Calculations on the Cu(111) slab with a single Cl-for-Cu substitution at 2.1 Å depth with rev-vdW-DF2 yield a vertical offset of Cl above the highest atoms of the clean substrate of -2.08 Å, a Cl off-centering distance of 0.02 Å, a shortest d(Cl–Cu) of 2.59 Å, a net Bader charge of Cl of -0.55 e and a largest host-lattice atomic displacement u_max of 0.21 Å.
With rev-vdW-DF2, we obtain for Cl in place of one Mo atom 2.1 Å below the Mo(110) surface a vertical offset of Cl above the highest atoms of the clean substrate of -1.76 Å, a Cl off-centering distance of 0.37 Å, a shortest d(Cl–Mo) of 2.36 Å, a net Bader charge of Cl of -0.73 e and a largest host-lattice atomic displacement u_max of 0.15 Å.
With rev-vdW-DF2, we obtain for substitutional Cl at the Ru site 1.3 Å below the Al-terminated RuAl(100) surface (remark: metastable, as the impurity lies over 1 eV lower away from the site) a vertical offset of Cl above the highest atoms of the clean substrate of -1.56 Å, a Cl off-centering distance of 0.64 Å, a shortest d(Cl–Al) of 2.32 Å, a shortest d(Cl–Ru) of 2.51 Å, a net Bader charge of Cl of -0.90 e and a largest host-lattice atomic displacement u_max of 0.45 Å.
With rev-vdW-DF2, we obtain for one Cl atom filling a single Si vacancy in the top atomic layer of the Si-terminated (011) facet of IrSi (Cl relaxes to an off-site position, axes chosen so that b < a < c) a vertical offset of Cl above the highest atoms of the clean substrate of 0.99 Å, a Cl off-centering distance of 1.78 Å, a shortest d(Cl–Ir) of 2.39 Å, a net Bader charge of Cl of -0.39 e and a largest host-lattice atomic displacement u_max of 0.32 Å.
With rev-vdW-DF2, we obtain for the CoSi₂(110) slab with one Cl atom substituted at the Co site 1.9 Å below its Co/Si-terminated surface (remark: metastable, as the impurity lies over 1 eV lower away from the site) a vertical offset of Cl above the highest atoms of the clean substrate of -1.52 Å, a Cl off-centering distance of 0.40 Å, a shortest d(Cl–Si) of 2.63 Å, a net Bader charge of Cl of -0.75 e and a largest host-lattice atomic displacement u_max of 0.83 Å.
Calculations on one Cl atom filling a single Si vacancy 5.0 Å beneath the Ni/Si-terminated (010) facet of NiSi (c > a > b cell setting) with rev-vdW-DF2 yield a vertical offset of Cl above the highest atoms of the clean substrate of -4.93 Å, a Cl off-centering distance of 0.18 Å, a shortest d(Cl–Ni) of 2.24 Å, a net Bader charge of Cl of -0.51 e and a largest host-lattice atomic displacement u_max of 0.17 Å.
With rev-vdW-DF2, we obtain for a single substitutional Cl impurity in the surface plane of Pd(111) (chlorine relaxes away from the ideal site) a vertical offset of Cl above the highest atoms of the clean substrate of 1.54 Å, a Cl off-centering distance of 2.05 Å, a shortest d(Cl–Pd) of 2.35 Å, a net Bader charge of Cl of -0.35 e and a largest host-lattice atomic displacement u_max of 0.06 Å.
Calculations on Cl in place of one Si atom in the top plane of the Si-terminated NbSi2(10-12) surface (Cl relaxes off the site) with rev-vdW-DF2 yield a vertical offset of Cl above the highest atoms of the clean substrate of 0.92 Å, a Cl off-centering distance of 1.72 Å, a shortest d(Cl–Nb) of 2.51 Å, a net Bader charge of Cl of -0.63 e and a largest host-lattice atomic displacement u_max of 0.30 Å.
With rev-vdW-DF2, we obtain for substitutional Cl at the Ta site 0.8 Å below the Si-terminated TaSi₂(101̄2) surface (chlorine relaxes away from the ideal site) (remark: metastable, as the impurity lies over 1 eV lower away from the site) a vertical offset of Cl above the highest atoms of the clean substrate of 0.25 Å, a Cl off-centering distance of 1.68 Å, a shortest d(Cl–Si) of 2.20 Å, a net Bader charge of Cl of -0.71 e and a largest host-lattice atomic displacement u_max of 1.10 Å.
With rev-vdW-DF2, we obtain for Cl-doped ferromagnetic Ni(100) (one Ni site substituted, 5.2 Å below the surface) a vertical offset of Cl above the highest atoms of the clean substrate of -5.13 Å, a Cl off-centering distance of 0.37 Å, a shortest d(Cl–Ni) of 2.28 Å, a net Bader charge of Cl of -0.48 e, a change in the slab's magnetic moment of -1.0 μB and a largest host-lattice atomic displacement u_max of 0.14 Å.
Calculations on Cl in place of one Ru atom in the top plane of the Ru(0001) surface (Cl relaxes off the site) with rev-vdW-DF2 yield a vertical offset of Cl above the highest atoms of the clean substrate of 1.68 Å, a Cl off-centering distance of 2.22 Å, a shortest d(Cl–Ru) of 2.37 Å, a net Bader charge of Cl of -0.44 e and a largest host-lattice atomic displacement u_max of 0.09 Å.
With rev-vdW-DF2, we obtain for Cl_Si in WSi₂(112) (tetragonal phase, Si termination, depth 4.4 Å) a vertical offset of Cl above the highest atoms of the clean substrate of -4.19 Å, a Cl off-centering distance of 0.24 Å, a shortest d(Cl–W) of 2.45 Å, a shortest d(Cl–Si) of 2.63 Å, a net Bader charge of Cl of -0.67 e and a largest host-lattice atomic displacement u_max of 0.35 Å.
Calculations on the Ir(111) slab with a single Cl-for-Ir substitution at 2.2 Å depth with rev-vdW-DF2 yield a vertical offset of Cl above the highest atoms of the clean substrate of -1.46 Å, a Cl off-centering distance of 0.73 Å, a shortest d(Cl–Ir) of 2.32 Å, a net Bader charge of Cl of -0.23 e and a largest host-lattice atomic displacement u_max of 0.19 Å.
Calculations on Cl in place of one N atom 2.1 Å below the TiN(100) surface with rev-vdW-DF2 yield a vertical offset of Cl above the highest atoms of the clean substrate of -2.01 Å, a Cl off-centering distance of 0.14 Å, a shortest d(Cl–Ti) of 2.33 Å, a net Bader charge of Cl of -0.85 e and a largest host-lattice atomic displacement u_max of 0.49 Å.
Calculations on Cl_Si in MoSi₂(112) (tetragonal phase, Si termination, depth 4.4 Å) with rev-vdW-DF2 yield a vertical offset of Cl above the highest atoms of the clean substrate of -4.21 Å, a Cl off-centering distance of 0.14 Å, a shortest d(Cl–Mo) of 2.45 Å, a shortest d(Cl–Si) of 2.71 Å, a net Bader charge of Cl of -0.65 e and a largest host-lattice atomic displacement u_max of 0.32 Å.
With rev-vdW-DF2, we obtain for Cl in place of one N atom 4.8 Å below the N-terminated ε-TaN(10-11) surface a vertical offset of Cl above the highest atoms of the clean substrate of -4.78 Å, a Cl off-centering distance of 0.12 Å, a shortest d(Cl–Ta) of 2.24 Å, a net Bader charge of Cl of -0.94 e and a largest host-lattice atomic displacement u_max of 0.29 Å.
Calculations on the Cl_Ti defect 4.7 Å beneath the Si-terminated (111) surface of C54-TiSi₂ (lattice constants ordered a < b < c, chlorine displaced from the site upon relaxation) with rev-vdW-DF2 (remark: the clean surface is partly reconstructed) yield a vertical offset of Cl above the highest atoms of the clean substrate of -5.21 Å, a Cl off-centering distance of 1.01 Å, a shortest d(Cl–Si) of 2.29 Å, a shortest d(Cl–Ti) of 2.47 Å, a net Bader charge of Cl of -0.86 e and a largest host-lattice atomic displacement u_max of 0.46 Å.